V_O in a-InGaZnO4 (cooling rate 3 K/ps), 168-atom sample no. 5, Fermi level at the conduction band minimum, against ½O2; HSE06 (relaxed in HSE06) (remark: a learned potential made the glass; not checked against measurements); lowest formation energy plus long-range migration barrier (charge +2): 3.81 eV
interstitial hydrogen in amorphous indium gallium zinc oxide (In:Ga:Zn = 1:3:6), 154-atom sample no. 2, Fermi level at the conduction band minimum, against ½H2; DD-PBE0 (remark: a learned potential made the glass; the activation energy is too high, to judge by measurements); lowest formation energy plus long-range migration barrier (charge +1): 0.87 eV